| Formula | Space group | Functional | Remark | Magnetic moment [μB per atom] |
|---|---|---|---|---|
| Er2FeSi2 | C2/m | r²SCAN | 4f moments left out | 0.0 |
| CsTa3Se6 | P-62m | GGA-PBE | - | 0.0 |
| CsBeBN2 | Fmmm | r²SCAN+rVV10 | - | 0.0 |
| monoclinic DyGa<sub>3</sub>Te<sub>4</sub> | P2/m | r²SCAN | 4f moments left out | 0.0 |
| cubic La<sub>3</sub>Pt<sub>2</sub> | Pm-3m | r²SCAN+rVV10 | - | 0.0 |
| monoclinic InTeI | P2<sub>1</sub>/c | r²SCAN+rVV10 | - | 0.0 |
| monoclinic LiInW<sub>2</sub>O<sub>8</sub> | C2/c | r²SCAN | - | 0.0 |
| tetragonal ThGeSb | P4/nmm | r²SCAN | - | 0.0 |
| YIr2B2 | Fddd | r²SCAN | - | 0.0 |
| cubic YScAu<sub>2</sub> | Fm-3m | r²SCAN+rVV10 | - | 0.0 |
| rhombohedral Y<sub>2</sub>Rh<sub>3</sub>Ge | R-3m | r²SCAN+rVV10 | - | 0.0 |
| monoclinic Rh<sub>4</sub>GeSb<sub>2</sub>P | Pm | r²SCAN | - | 0.0 |